Simulation summary

r²SCAN run on Ru6Zn4SiGe [C2/m, No. 12] finished: avg. distance from Si to its 8 NNs = 2.506 Å, avg. distance from Ge to its 8 NNs = 2.533 Å
r²SCAN run on Sc2Zr2SiGe3As4 [Fmm2, No. 42] finished: avg. distance from Si to its 8 NNs = 2.766 Å
r²SCAN run on Li3Ti3Ir3Sn2Si [Imm2, No. 44] finished: avg. distance from Si to its 8 NNs = 2.575 Å